DFT-PBEsol run on monoclinic Rb₂CaZn₂SeS₃ [No. 8] finished: cell volume per atom = 25.0 Å3/atom
DFT-r2SCAN run on CaZn2Al2 [P4/nmm] finished: cell volume per atom = 19.2 Å3/atom